Computed values

Calculations on BaCuZnIn in R3m with r²SCAN yield a calculated band-gap energy of 0.00 eV.

With r²SCAN, we obtain for MgHg3S3Te in Pmn2_1 (at the lattice parameters of CdHg3S3Te) a lowest zone-centre optic mode frequency (negative when imaginary) of 19.59 cm-1.

Calculations on La2Ge2Se in R-3m with AM05 yield a DOS within ~0.2 eV of E_F of 0.382 states/eV per atom.

With GGA-PBEsol, we obtain for MgLa2SiO6 in I4/m (+2.4% (001) biaxial strain, out-of-plane dimension fixed) a static k value of 32.4.

With SevenNet-0+D3(BJ) (machine-learned potential), we obtain for SrZnGa2O5 in C2 (remark: without LO-TO splitting) a maximum zone-center phonon frequency (no LO-TO splitting) of 734 cm-1.

With GGA-PBEsol, we obtain for Be4TeO3 in P-43m (remark: doubtful: the cell and its end members may not have kept one structure) a ΔE_mix vs. F-43m BeTe and F-43m BeO of 728.5 meV atom⁻¹.

Calculations on Rb2BaThSe4 in P2/m with optB86b-vdW (remark: doubtful) yield a hole effective mass m_h* harmonically averaged over directions of 0.702 m_e.

Calculations on InZr6Al in P4/mmm with BEEF-vdW yield a cell volume per atom of 21.8 Å³/atom.